Calculated properties

InAgO in Cmme
functional: PW91
E_f: -0.37 eV atom⁻¹

CaVAsO6 in Cm
functional: revTPSS
remark: doubtful: it includes the strain energy of another functional's geometry
E_f: -2.06 eV atom⁻¹

CuAu-ordered InGaSb2
functional: DFT-PBEsol
E_f: -0.08 eV atom⁻¹

Ru3Ni in P-6m2
functional: DFT-r2SCAN
E_f: 0.08 eV atom⁻¹

Pb2CGe in R3m
functional: DFT-PBEsol
E_f: 1.02 eV atom⁻¹

theta-TaN in P-6m2
functional: SevenNet-l3i5 (machine-learned potential)
E_f: -1.18 eV atom⁻¹
observed: TaN (phase not stated): formation enthalpy -58.2 kcal/mol (298 K)

ZrGeO4 in P21/m
functional: DFT-PBEsol
E_f: -2.57 eV atom⁻¹

Na2O in Pnma
functional: DFT-r2SCAN
E_f: -1.30 eV atom⁻¹
observed: Na2O (Fm-3m): formation enthalpy -99 kcal/mol, or -1.43 eV/atom (298 K)

GeMoAs2F4 in Amm2
functional: PBE+D2
remark: doubtful: it includes the strain energy of another functional's geometry
E_f: -1.12 eV atom⁻¹

W3SnSe8 in Pmm2
functional: PBE+D3(BJ)
E_f: -0.31 eV atom⁻¹

Ta3Nb4N7 in C2/m
functional: DFT (LDA)
E_f: -1.60 eV atom⁻¹

Pd5AuSn2 in Amm2
functional: DFT-PBEsol
E_f: -0.45 eV atom⁻¹

TiSiC2 in Pmm2
functional: DFT-PBEsol
remark: doubtful: it includes the strain energy of another functional's geometry
E_f: 0.28 eV atom⁻¹

Ag4InBi in R3
functional: LAK
remark: doubtful: it includes the strain energy of another functional's geometry
E_f: 0.19 eV atom⁻¹

C3Si5 in R3m
functional: PET-OMAD-S (machine-learned potential)
E_f: 0.13 eV atom⁻¹

AlInN2 in P-6m2
functional: DFT (LDA)
E_f: -0.19 eV atom⁻¹

Fe2CoPd in P4/mmm
functional: MACE-MPA-0 (machine-learned potential)
E_f: -0.03 eV atom⁻¹

Cd2AsI in P3m1
functional: PBEsol+D3(BJ)
E_f: -0.23 eV atom⁻¹

TaNbP2 in P3m1
functional: WC
remark: doubtful: it includes the strain energy of another functional's geometry
E_f: -0.64 eV atom⁻¹

AlB5N5P in Cm
functional: PET-MAD-S 1.6+D3(BJ) (machine-learned potential)
E_f: -1.03 eV atom⁻¹

GaVS4 in Cmmm
functional: DFT (LDA)
remark: doubtful: it includes the strain energy of another functional's geometry
E_f: -0.68 eV atom⁻¹

Cs2TaNbO6 in P4/mmm
functional: MACE-MPA-0 (machine-learned potential)
E_f: -2.43 eV atom⁻¹

YLuN2 in P4/mmm
functional: DFT-PBE
E_f: -1.96 eV atom⁻¹

MgV2Nb2O9 in Cmc21
functional: PBE+U
E_f: -2.81 eV atom⁻¹